GGA-PBEsol predicts that the NbOI2-type HfOBr2 monolayer (paraelectric phase, fully relaxed) (remark: not checked against measurements; it has no polar well) has an E − E_polar of 0.0 meV per 8-atom cell.
r²SCAN gives monolayer TaOFCl in the NbOI2 structure with alternating Cl and F bridges and metal–metal dimers across the Cl bridges (undistorted form, cell fixed to the polar phase) (remark: not checked against measurements; it has no polar well) an E − E_polar of 0.0 meV per 8-atom cell.
GGA-PBEsol predicts that monolayer NbOFCl in the NbOI2 structure with alternating Cl and F bridges and metal–metal dimers across the Cl bridges (undistorted form, cell fixed to the polar phase) (remark: not checked against measurements) has an E − E_polar of 23.09 meV per 8-atom cell.